Computed values

At the DFT (r2SCAN) level, rhombohedral RaAcPt₂ (R3̄m) shows a ρ_calc of 10.89 g cm⁻³, a crystal binding energy relative to isolated atoms of 5.07 eV/atom and an electronic density of states at the Fermi level N(E_F) of 0.455 per eV per atom.

According to r²SCAN+rVV10, orthorhombic Fr₂SnBi₂ (Ibam) has a ρ_calc of 6.48 g cm⁻³ and a formation energy with respect to competing phases of 2 meV/atom.

According to vdW-DF3-opt2, Hg2NbF6 (C2/m) (no spin) has a ρ_calc of 6.57 g cm⁻³ and an electronic density of states at the Fermi level N(E_F) of 0.049 per eV per atom.

At the DFT (r2SCAN) level, rhombohedral Li₃IrSn (R3m) shows a ρ_calc of 6.99 g cm⁻³, a crystal binding energy relative to isolated atoms of 3.36 eV/atom and an electronic density of states at the Fermi level N(E_F) of 0.352 per eV per atom.

According to r²SCAN+rVV10, Ra2Pd3 (Immm) has a ρ_calc of 9.74 g cm⁻³, a crystal binding energy relative to isolated atoms of 3.81 eV/atom and an electronic density of states at the Fermi level N(E_F) of 0.253 per eV per atom.

At the DFT (r2SCAN) level, Ho2CrO6 (P21/m) (no spin) shows a ρ_calc of 6.75 g cm⁻³.

At the DFT (r2SCAN) level, Mg3NiPt2Sn3 (P3m1) shows a ρ_calc of 8.06 g cm⁻³, a formation energy with respect to competing phases of 48 meV/atom, a crystal binding energy relative to isolated atoms of 3.97 eV/atom and an electronic density of states at the Fermi level N(E_F) of 0.39 per eV per atom.

According to DFT (r2SCAN), cubic BaIrP (P2₁3) has a ρ_calc of 8.71 g cm⁻³, a crystal binding energy relative to isolated atoms of 5.27 eV/atom and an electronic density of states at the Fermi level N(E_F) of 0.28 per eV per atom.